Formula & Symmetry & Method & Remark & Energy of mixing from Bi2O2S and Sc2O2S in the I4/mmm structure [meV/atom] \\
\hline
Bi3 O4 S2 Sc1 & Amm2 & DFT (PBEsol) & doubtful: the cell and its end members may not have kept one structure & 29.90 \\
Bi1 O2 S1 Sc1 & Cmcm & r2SCAN meta-GGA & doubtful: it includes the strain energy of another functional's geometry & 43.41 \\